Calculations on Ti3C2 (P-3m1) with LDA yield a heat of formation of -0.81 eV per atom.

With vdW-DF-C09, we obtain for MgCaO2 (Pmmn, #59) (remark: doubtful: it includes the strain energy of another functional's geometry) a heat of formation of -3.08 eV per atom.

With r²SCAN, we obtain for TaAsS (P21/c) a heat of formation of -0.60 eV per atom.

With GGA-PBEsol, we obtain for BaOsRuO6 (P312, #149) (remark: doubtful) a heat of formation of -1.56 eV per atom.

With rev-vdW-DF2, we obtain for TaZnSi2 (P4/mmm, #123) a heat of formation of 0.11 eV per atom.

Calculations on Cs2Na2HgAs2 (R-3m, #166) with r²SCAN yield a heat of formation of -0.48 eV per atom.

With LDA, we obtain for Ba2Au4ZnGaIn2 (C222, #21) (remark: doubtful: it includes the strain energy of another functional's geometry) a heat of formation of -0.52 eV per atom.

Calculations on HfTaW (Imma, #74) with LDA yield a heat of formation of -0.07 eV per atom.